The removal of one surface atom as SiI4(g) on H-terminated 4H-SiC(000-1) (one H per top C) with 9.2 H per nm² replaced by I (0.98 nm² cell) was studied in rev-vdW-DF2//r2SCAN+rVV10 (remark: not checked against measurements; an upper bound; on the hexagonally stacked one of this polytype's two terraces; this coverage is unstable against its neighbours, or a lower structure was missed), where its removal energy (at the easiest site found, with any ligands taken from the surface) equals -2.70 eV.

The removal of one surface atom as GeF2(g) on Ge(100)-(2×1), with one H on each dimer atom, after replacing 1.6 H per nm² by F (1.28 nm² cell) was studied in rev-vdW-DF2//r2SCAN+rVV10 (remark: not checked against measurements; an upper bound), where its removal energy (at the easiest site found, with any ligands taken from the surface) equals 3.29 eV.